Ag<sub>14</sub>AuBi (Amm2), Bi<sub>Ag</sub><sup>0</sup> center (site 5 of 7), 32-atom supercell; DFT (PBEsol); density of states within about 0.4 eV of the Fermi energy 0.270 states/eV per atom
ordered Cd<sub>0.5</sub>Zn<sub>0.5</sub>O (Pna2<sub>1</sub>), (100) surface, 14.7 Å thick layer; HISS; calculated band gap E<sub>g</sub> 2.43 eV
Hf<sub>2</sub>Rh<sub>5</sub>V (Pbam), Zr<sub>Hf</sub> center, 1-in-8 replacement; r2SCAN meta-GGA; density of states within about 0.4 eV of the Fermi energy 0.655 states/eV per atom
LiNaTe (P4/nmm), (100) surface, 6.7 Å thick layer; sX-LDA; calculated band gap E<sub>g</sub> 1.90 eV
AsCuGa2Te2 (100) (#119), 10.4 Å thin film; MS0 (remark: doubtful: it includes the strain energy of another functional's geometry); surface formation energy 0.52 J m⁻²
Ag<sub>4</sub>AuIn<sub>7</sub> (Amm2), Au<sub>i</sub><sup>0</sup> center, 24-atom host supercell, chemical potentials taken from the elemental phases; r2SCAN meta-GGA; defect formation enthalpy ΔH<sub>f</sub> -0.34 eV
HfO<sub>6</sub>ScTa (P4<sub>2</sub>nm), (100) surface, 4.8 Å thick layer; HSE06 hybrid DFT; mean NN distance 1.909 Å; film thickness t from the outermost nuclear positions 4.381 Å; minimum distance between any two atoms 1.847 Å
BPd<sub>6</sub>Y<sub>2</sub> (Fm-3m), Co<sub>Pd</sub> center, 1-in-24 replacement; DFT (PBEsol); ΔE<sub>sub</sub> 0.89 eV
ordered Mg<sub>0.25</sub>Hg<sub>0.75</sub>Se<sub>0.5</sub>Te<sub>0.5</sub> (Pmm2), P<sub>Se</sub> center (next to 4 Hg), 1-in-8 replacement; DFT (PBEsol); ΔE<sub>sub</sub> 1.10 eV
VSnS2Se2 (P2/m), sheet, 1 layer; PBEsol+SOC; density of states within about 0.2 eV of the Fermi energy 0.543 states/eV per atom; maximum spin magnetic moment on a single atom 0.979 μ_B; maximum absolute local orbital moment 0.023 μ_B
BaBr2F8 (I-4), S substituting for F (site 2 of 4), 1 in 32; MS1; total magnetic moment per cell 1.002 μ_B; maximum spin magnetic moment on a single atom 0.472 μ_B
CaZnSi2N4 (I-4); DFT (PBEsol); direction-averaged optical dielectric constant 5.385; long-wavelength index of refraction (isotropic average) 2.321; birefringence Δn (n<sub>e</sub> − n<sub>o</sub>) -0.048
BaCl<sub>4</sub>Pb (P4/mmm), V<sub>Cl</sub><sup>0</sup> center, 24-atom host supercell, chemical potentials taken from the elemental phases; DFT (PBEsol) (remark: doubtful: the cell isn't fully relaxed); defect formation enthalpy ΔH<sub>f</sub> 3.59 eV
Al<sub>6</sub>OsReU<sub>4</sub> (P-3m1), (10-10) surface, 4.5 Å thick layer; DFT (PBEsol); surface formation energy 1.58 J m⁻²
ordered NbPd<sub>2</sub>In<sub>0.5</sub>Ga<sub>0.5</sub> (Pmmm), Li<sub>Pd</sub> center, 1-in-16 replacement; r2SCAN meta-GGA; ΔE<sub>sub</sub> 0.86 eV
K2NiF4-type Ca<sub>2</sub>O<sub>4</sub>Si; HSE06 hybrid DFT; E<sub>f</sub> -2.99 eV atom⁻¹ [lab value: Ca2O4Si (phase not stated): formation enthalpy -538 kcal/mol (298 K)]
In4GaScN6 (Pmm2); r2SCAN meta-GGA; cell volume per atom 14.7 Å3/atom
AlN, Cr<sub>Al</sub> center, 1-in-36 replacement; SevenNet-0 (machine-learned potential); ΔE<sub>sub</sub> 2.72 eV
Sc<sub>2</sub>Te<sub>3</sub> (Immm), V<sub>Sc</sub><sup>0</sup> center, 45-atom supercell, Te-rich conditions; WC (remark: doubtful: it includes the strain energy of another functional's geometry); defect formation enthalpy ΔH<sub>f</sub> 1.43 eV
Hf<sub>4</sub>InTe<sub>8</sub> (R-3m), V<sub>Hf</sub><sup>0</sup> center (site 2 of 2), 26-atom host supercell, chemical potentials taken from the elemental phases; PET-OMat-S (machine-learned potential); defect formation enthalpy ΔH<sub>f</sub> 3.68 eV
Ni9Ge2As (P4/mmm); r2SCAN meta-GGA; unit-cell parameter a 3.537 Å; c 10.62 Å
Ru<sub>5</sub>V<sub>4</sub>Zr (P4/mmm), Vac<sub>Zr</sub><sup>0</sup> center, 40-atom host supercell, chemical potentials taken from the elemental phases; r2SCAN meta-GGA; defect formation enthalpy ΔH<sub>f</sub> 3.11 eV
Ga<sub>2</sub>RhSc<sub>3</sub> (P4/mmm), (110) surface, 9.3 Å thick layer; DFT (PBEsol); surface formation energy 1.45 J m⁻²
4H-NbSe2 (P-6m2), Cd substituting for Nb (site 3 of 3), 1 in 12; rVV10; ΔE<sub>sub</sub> 2.99 eV
Bi<sub>2</sub>O<sub>2</sub>Sr<sub>2</sub>Te<sub>3</sub> (C2/m); HSE06 hybrid DFT; calculated E<sub>g</sub> (direct) 1.653 eV
Ge<sub>2</sub>Ni<sub>2</sub>Zr (P4/nmm), (100) surface, 7.6 Å thick layer; r2SCAN+rVV10; E<sub>vac</sub> − E<sub>F</sub> 4.24 eV
GaNi<sub>14</sub>V (P4/mmm), H<sub>i</sub><sup>0</sup> center, 32-atom host supercell, chemical potentials taken from the elemental phases; r2SCAN+rVV10 (remark: doubtful: it includes the strain energy of another functional's geometry); defect formation enthalpy ΔH<sub>f</sub> -0.03 eV
Ni<sub>2</sub>TaZn (P4/mmm); HSE06 hybrid DFT; Debye temperature (elastic) 365.0 K
Y2Ni4ZnAs3 (P-4m2), neutral As vacancy (4-fold site), 30-atom cell; r2SCAN meta-GGA; mean outward displacement of first-shell atoms from the defect site 0.002 Å; maximum atomic displacement in the host lattice 0.076 Å
Nb<sub>10</sub>Ta (C2/m), (100) surface, 16.2 Å thick layer; r2SCAN+SOC; density of states within about 0.2 eV of the Fermi energy 1.304 states/eV per atom
Ni7Cu5 (Pmm2), Al substituting for Ni (site 3 of 5), 1 in 21; DFT (PBEsol); density of states within about 0.4 eV of the Fermi energy 1.193 states/eV per atom; spin polarization near the Fermi level -26.68 %; maximum spin magnetic moment on a single atom 0.357 μ_B
NaRhS<sub>2</sub> (P-3m1); r2SCAN meta-GGA; G<sub>H</sub> 41.35 GPa; E<sub>Hill</sub> 104.9 GPa; C<sub>11</sub> 161.1 GPa; C<sub>12</sub> 56.35 GPa; C<sub>13</sub> 40.64 GPa; C<sub>33</sub> 102.3 GPa